| crystal | symmetry | system | functional | remark | result |
|---|---|---|---|---|---|
| Co2PtNi2Al5 | No. 123 | - | optB88-vdW | - | theoretical band-gap energy 0.00 eV |
| Au3Ag2Sn3 | P63/mcm | (11-20) surface, 8.2 Å film | WC | doubtful: it includes the strain energy of another functional's geometry | surface formation energy 0.81 J m-2 |
| Pt13Ag3 | No. 187 | - | r2SCAN | - | unit cell dimension a 5.569 Å; c 9.286 Å |
| Sc3RhZn8 | Cm | neutral Sc vacancy (next to 3 Rh, 1 Sc and 12 Zn), 36-atom cell, from the pure elements | PBEsol | - | formation energy E_f 3.37 eV |